* TaRh2 (Cmcm): r²SCAN near-Fermi-level density of states (DOS, window half-width ≈ 0.2 eV) 0.637 states/eV per atom
* HfRhSn (Pnma): r²SCAN+rVV10 volume per atom 18.9 Å³/atom
* Ru2Ir9Co (P4/mmm), (001)-plane biaxial strain: -1.2%: GGA-PBEsol volume per atom 13.5 Å³/atom
* C14H12Cl6Si2 (P-1), +1.5% biaxial strain in the (001) plane: r²SCAN+D3(BJ) strain energy per atom 0.253 meV/atom, mean in-plane stress σ∥ (positive = tensile) 0.288 GPa
* Cu2CdHfSe4 (I-42m), under uniaxial strain of -0.5% in the [001] direction: HSE mean transverse strain ε_trans 0.181 %
* BaMn2F6 (P-31m): r²SCAN net spin moment 1.11 μ_B/atom
* CO2 (R-3c), external pressure of 0.5 GPa: r²SCAN+rVV10 (remark: doubtful) harmonic mean of the directional hole effective masses 4.162 mₑ
* Nb4CuTe8 (F-43m), cell parameters taken from V4CuTe8: r²SCAN near-Fermi-level density of states (DOS, window half-width ≈ 0.4 eV) 0.760 states/eV per atom, arithmetic mean of the Voigt and Reuss shear moduli 26.39 GPa, E_VRH 71.08 GPa, elastic stiffness c11 109.7 GPa, elastic stiffness c12 60.94 GPa, elastic stiffness c44 27.82 GPa
* Cd3Sn4GeO8 (Pm), external pressure of 3 GPa: HSE computed direct band gap 1.067 eV
* Al2Se3S2 (Cm), +2% uniaxial deformation along [010], cell otherwise fixed: HSE electron effective mass 0.63 mₑ
* CdMg7S6Se2 (P3m1), (0001)-plane biaxial strain: +3%: GGA-PBEsol electron effective mass 0.24 mₑ
* TaIr (Pm-3m): r²SCAN computed VBM–CBM gap 0.00 eV